First-principles data

| Compound | Space group | Case | Theory | Remark | Result |
|---|---|---|---|---|---|
| Ta4WMn | P4/mmm | (100) surface, ending in Ta2W over Ta2Mn and, on the other side, ending in Ta2Mn over Ta2W | r²SCAN | - | mean E_surf 3.34 J/m2; average of the principal surface stresses (mean of both faces, tension positive) 2.1 N/m |
| As2 S1 Sc3 | P-3m1 | - | r²SCAN | - | distance between the nearest scandium and arsenic atoms 2.68 Å; distance between the nearest scandium and sulfur atoms 2.69 Å |
| Rh2O3(II) | - | rhodium self-interstitial, in the growth regime where the defect forms most readily | r2SCAN with HSE06 band edges | further charges may be stable | ΔH_f (E_F = E_VBM + E_g/2) 6.05 eV |
| α-CaAlF5(110) surface | - | top layer F, then F and Ca, from the bulk band edges | r²SCAN | - | EA 1.1 eV |
| 2H beta-CuSCN | - | hydrogen at an interstitial site | r2SCAN with HSE06 band edges | - | charge-state transition level (-1/0) referenced to the VBM 1.17 eV; charge-state transition level (-1/0) under the CBM 2.03 eV |
| Hf2 N2 Zr1(01-12) surface | R-3m | top layer Hf, then N | r²SCAN | - | tensile surface stress τ averaged over in-plane directions 2.0 N/m |
| CaInF5 | C2/c | In on Ca's site | HSE | - | charge-state transition level (-1/+1) referenced to the VBM 5.79 eV; charge-state transition level (-1/+1) under the CBM 1.58 eV |
| Ba2 Si1(100) surface | Pnma | top layer Ba, then Ba | r²SCAN | - | surface energy 0.6 J/m2 |
| Ba1 O3 Se1(10-1) surface | P2_1/m | top layer Se, then 2 O | r²SCAN | - | change in distance of the outermost Se atoms from the slab midplane on relaxation 0.09 Å |
| Ni1 O3 Si1(100) surface | C2/c | top layer half a layer of Ni, then 2 O | r2SCAN+U | - | mean E_surf 1.28 J/m2; unoccupied surface-state depth (E_c − E_ss) 1.36 eV; average of the principal surface stresses (mean of both faces, tension positive) -0.4 N/m |
| baddeleyite-type HfO2 | - | barium-on-hafnium substitution paired with a silicon-on-hafnium substitution | HSE | - | metastable charge-state transition level (-2/-1) referenced to the VBM 1.84 eV; metastable charge-state transition level (-2/-1) under the CBM 3.85 eV |
| Ag1 As1 O4 Zn1 | I-4 | molybdenum-on-arsenic substitution, host decomposition products as atomic reservoirs | r2SCAN with HSE06 band edges | further charges may be stable | ΔH_f (E_F = E_VBM + E_g/2) 0.41 eV |